First-principles data

CuAlTeO6 (P42nm)
functional: r2SCAN
formation energy: -1.57 eV/atom

As4La5Se (#71)
functional: r2SCAN+rVV10
elastic constant (C44): 30.4 GPa
elastic constant (C55): 73.5 GPa
elastic constant (C66): 30.8 GPa

AgRh4Zn5 (#123)
functional: r2SCAN
states at the Fermi level per eV per atom of its element (Rh 4d): 0.57
states at the Fermi level per eV per atom of its element (Ag 4d): 0.027
states at the Fermi level per eV per atom of its element (Zn 3d): 0.015

PuSe (#166)
functional: r2SCAN
colour CIELAB (L*): 66
colour CIELAB (a*): 10
colour CIELAB (b*): 21
colour CIELAB (C*): 24

Mg4N8Ta3Zn (#166)
functional: r2SCAN
colour CIELAB (L*): 54
colour CIELAB (a*): 1
colour CIELAB (b*): -11
colour CIELAB (C*): 11

Sr2CdSnCl8 (P2/m)
functional: r2SCAN+rVV10
calculated least direct gap with spin-orbit coupling: 3.63 eV

Au3Cu2Zn4 (#12)
functional: r2SCAN
mean Bader charge (Cu): 0.15 e
mean Bader charge (Au): -0.68 e
mean Bader charge (Zn): 0.44 e

Hf2InV (#123)
functional: r2SCAN
volume: 20.0 Å³/atom